{"compound": "ordered Hg₀.₇₅Zn₀.₂₅Se₀.₅Te₀.₅", "space_group": "Pmm2", "method": "PBEsol", "incompressibility [GPa]": 48}
{"compound": "Cd₂Sn₃SeTe₄", "space_group": "R3m", "method": "PET-MAD-S 1.6 (machine-learned potential)", "enthalpy of formation [eV per atom]": -0.36}
{"compound": "PdLa", "space_group": "Pnma", "method": "PET-OMat-S (machine-learned potential)", "enthalpy of formation [eV per atom]": -0.82, "lab value": "PdLa (Cmcm): formation enthalpy = -0.79 eV/atom (298 K, high temperature calorimetry)"}
{"compound": "TiTaO4", "space_group": "P2/c", "method": "SevenNet-l3i5 (machine-learned potential)", "lowest optical phonon frequency at Γ (imaginary shown as negative) [cm-1]": -78.84}
{"compound": "InZnTi", "space_group": "P6₃/mmc", "method": "PBEsol", "remark": "without LO-TO splitting", "highest optical phonon frequency at Γ [cm-1]": 225}
{"compound": "FeCoC", "space_group": "P2/m", "system": "spins up-up-down-down", "method": "PBEsol", "average nearest-neighbor distance ⟨dNN⟩ [Å]": 1.884}
{"compound": "V₂SnS₆", "space_group": "C2/m", "system": "FM state", "method": "HSE06+D3(BJ)", "net magnetization [Bohr magnetons per atom]": 0.22}
{"compound": "RhSrRbF₆", "space_group": "F4̄3m", "method": "r²SCAN", "volume per atom [Å3/atom]": 14.6}
{"compound": "VNaF₃", "space_group": "Imma", "method": "HSE06", "highest spin moment of any atom [μ_B]": 2.716}
{"compound": "C₆H₅BrN₂", "space_group": "P1̄", "system": "at 4 GPa", "method": "GLLB-SC", "remark": "doubtful", "hole effective mass (harmonic mean over directions) [m_e]": 6.012}
{"compound": "Al₅AgMoNb", "space_group": "Pmm2", "method": "optB88-vdW", "electronic density of states near the Fermi level (within about 0.2 eV) [states/eV per atom]": 0.350}
{"compound": "AgBaTeF", "space_group": "P4/nmm", "method": "r²SCAN", "incompressibility [GPa]": 46}
{"compound": "Na₂KCl₃", "space_group": "P3̄m1", "method": "PET-OMAD-S (machine-learned potential)", "enthalpy of formation [eV per atom]": -1.87}
{"compound": "TaSrNO₂", "space_group": "P4mm", "method": "PBEsol", "ΘD (elastic) [K]": 469.5}
{"compound": "Ga₆ScY₅La₃", "space_group": "F222", "method": "SG4", "electronic density of states near the Fermi level (within about 0.4 eV) [states/eV per atom]": 0.983}
{"compound": "Ag₅Si", "space_group": "Amm2", "method": "PET-MAD-S 1.6 (machine-learned potential)", "lowest optical phonon frequency at Γ (imaginary shown as negative) [cm-1]": 45.97}